DFT results

| Crystal | Space group | Theory | Remark | Bulk modulus K [GPa] |
|---|---|---|---|---|
| Ga₅AlPBi₅ | P3m1 | DFT-PBEsol | - | 45 |
| Mo₃S₃Se₂Te | P3m1 | GFN1-xTB (tight binding) | doubtful: it relaxed to a cell whose proportions differ from the given one's by over 8% | 46 |
| Nb2VC3 | P4/mmm | DFT-PBEsol | - | 316 |
| ordered Cd₀.₂₅Zn₀.₇₅Se₀.₇₅Te₀.₂₅ | Pmm2 | Stillinger-Weber (force field) | - | 67 |
| Hf2TiGeC4 | P3m1 | MACE-MPA-0+D3(BJ) (machine-learned potential) | doubtful: it relaxed to a cell whose proportions differ from the given one's by over 8% | 130 |
| Sr₂CaAu | Amm2 | DFT-PBEsol | - | 22 |
| AgGaP₂Se₂S₄ | P1 | HSE06+D3(BJ) | - | 38 |
| NaSnGaF₆ | P312 | DFT-PBEsol | - | 59 |
| PbGe₇ | I4̄2m | DFT-PBEsol | - | 59 |
| AgBiF₄ | I4₁/amd | PBEsol+D3 | - | 91 |
| ordered AuSeBr₀.₇₅Cl₀.₂₅ | P1 | PET-OMAD-S+D3(BJ) (machine-learned potential) | - | 29 |
| ordered SnSe₁.₂₅S₀.₇₅ | Cm | MACE-MPA-0 (machine-learned potential) | - | 34 |
| half-Heusler TiIrAs | F-43m | DFT (LDA) | - | 197 |
| Ru₄Cu₃NiP₄ | P4̄3m | hybrid DFT (HSE06) | - | 218 |
| ordered Hg₀.₅Zn₀.₅S₀.₅Se₀.₅ | R3m | DFT-PBEsol | - | 62 |
| Cd3Mg2SSe4 | R3m | SevenNet-l3i5 (machine-learned potential) | - | 46 |